Simulation summary

Al₂In₂PAs₃ (C2/m, No. 12) / r2SCAN / mean interatomic distance between indium and its 6 nearest neighbouring atoms: 2.789 angstrom / mean interatomic distance between aluminum and its 6 nearest neighbouring atoms: 2.655 angstrom
InAt₃ (C2/m, No. 12) / r2SCAN+D3(BJ) / mean interatomic distance between indium and its 6 nearest neighbouring atoms: 3.030 angstrom